Calculated properties

Formula & Space group & System & Theory & Average C–O bond length over 3 bonds to the defect C [Å] \\
\hline
alpha-alumina & #167 & C_Al-Hf_Al, charge +2, C3 symmetry & RPBE at r2SCAN's lattice & 1.306 \\